Simulation summary

We ran r²SCAN+D3(BJ) on KSbBr4 (C2/m) and found that its compression modulus is 14 GPa.

When Zn$_5$CdS$_5$Se (P3m1, trigonal) is calculated with Stillinger-Weber (force field), the compression modulus is 81 GPa.

We ran r²SCAN on Ta$_2$Hf$_3$C$_3$N$_2$ (I4/mmm, tetragonal) and found that its compression modulus is 290 GPa.

When Pd$_3$Mn$_3$Fe (Cm, monoclinic) is calculated with PET-OMat-S (machine-learned potential) (remark: not the ground state), the compression modulus is 120 GPa.

We ran r²SCAN on RbSbTe$_2$ (R3m, rhombohedral) and found that its compression modulus is 28 GPa.

When AuCeOS (Cmme, orthorhombic) is calculated with SevenNet-0 (machine-learned potential), the compression modulus is 70 GPa.

When ReLi$_2$Br$_6$ (P-31m, trigonal) is calculated with LDA (remark: not the ground state), the compression modulus is 22 GPa.

We ran PET-MAD-S 1.6 (machine-learned potential) on Pb$_2$GeTe$_3$ (Immm, orthorhombic) and found that its compression modulus is 40 GPa.

When LiRh$_7$ (Fm-3m, cubic) is calculated with r²SCAN, the compression modulus is 242 GPa.

When RuNi3Cu4 (P-4m2) is calculated with LDA (remark: doubtful), the compression modulus is 231 GPa.

When CdSnMg$_2$S$_4$ (C2/m, monoclinic) is calculated with PBEsol, the compression modulus is 74 GPa.

When monoclinic wolframite scandium niobate is calculated with r²SCAN, the compression modulus is 179 GPa.

We ran PET-OMat-S (machine-learned potential) on Sn$_6$Co$_5$Au (P-3m1, trigonal) and found that its compression modulus is 99 GPa.

When CrTa$_2$Ge$_3$C$_6$ (P3m1, trigonal) is calculated with PBEsol, the compression modulus is 188 GPa.

When In$_3$S$_4$ (Cmmm, orthorhombic) is calculated with PBEsol, the compression modulus is 58 GPa.

When Ni$_{12}$Fe$_3$Mn (P4/mmm, tetragonal) is calculated with MEAM (force field), the compression modulus is 183 GPa.

We ran r²SCAN on AlZnRh$_4$Sc$_2$ (R-3m, rhombohedral) and found that its compression modulus is 173 GPa.

When ordered TiIn$_{0.8}$Al$_{0.2}$ (P4/mmm, tetragonal) is calculated with MACE-MPA-0 (machine-learned potential), the compression modulus is 100 GPa.

When Ba2Zr2S5 (P4/mmm) is calculated with LDA, the compression modulus is 70 GPa.

When AlGa$_4$N$_2$As$_3$ (R3m, rhombohedral) is calculated with PET-MAD-S 1.6 (machine-learned potential), the compression modulus is 95 GPa.

We ran SevenNet-0 (machine-learned potential) on Ru$_2$MoTi$_3$ (P4/mmm, tetragonal) and found that its compression modulus is 200 GPa.

We ran MACE-MPA-0 (machine-learned potential) on AgCuY$_2$Se$_4$ (C2/m, monoclinic) (C2/m-ordered, unlike-pair fraction 100%) and found that its compression modulus is 45 GPa.

We ran PET-OMat-S (machine-learned potential) on AuBaP (I-4m2, tetragonal) and found that its compression modulus is 51 GPa.

We ran PBEsol on Mn3Ir13 (Amm2) (remark: not the ground state) and found that its compression modulus is 311 GPa.

We ran PBEsol on ordered Cu$_2$In$_{0.5}$Al$_{0.5}$ (C2/m, monoclinic) and found that its compression modulus is 131 GPa.

We ran r²SCAN on half-Heusler NiErSb and found that its compression modulus is 99 GPa.

We ran MACE-MPA-0 (machine-learned potential) on L21 GaIr$_2$Mn and found that its compression modulus is 237 GPa.

We ran MACE-MPA-0 (machine-learned potential) on Ge$_7$S$_5$SeTe (R3m, rhombohedral) and found that its compression modulus is 36 GPa.

When W$_2$ScNaO$_8$ (P-3m1, trigonal) is calculated with PET-OMAD-S (machine-learned potential), the compression modulus is 41 GPa.

When WNb$_6$TaC$_4$ (P3m1, trigonal) is calculated with PET-OMAD-S (machine-learned potential), the compression modulus is 205 GPa.

When CuGeSiP$_3$ (Cm, monoclinic) (Cm-ordered, unlike-pair fraction 57%) is calculated with PET-MAD-S 1.6 (machine-learned potential), the compression modulus is 83 GPa.

We ran PET-OMat-S (machine-learned potential) on Cu$_4$AgRu$_3$ (P2/m, monoclinic) and found that its compression modulus is 176 GPa.